Calculated properties

## Sc3GaO6 (space group R-3), (21-34) surface
r2SCAN results
surface energy per unit area: 1.44 J/m2